First-principles data

monoclinic Ge5S2Se2Te (Cm, no. 8), neutral Se monovacancy (site 2 of 2), vs. pure elements, 30 atoms/cell; PET-MAD-S 1.6 (machine-learned potential) (remark: doubtful: it relaxed to a cell whose proportions differ from the given one's by over 8%); formation energy 1.73 eV
Cu2ZrS3, two-dimensional structure; r²SCAN+D3(BJ); electron affinity 4.61 eV